Calculated properties

formula	space group	method	theoretical E_g [eV]
Mg2ZnP2	P2/m	r2SCAN+rVV10	0.92
Ag2 O6 Os1 Ta1	#14	DFT-r2SCAN	0.00
CuNi6O8	Immm	DFT-r2SCAN	0.00
Lu1 O8 Rb1 W2	#164	DFT-HSE06	6.32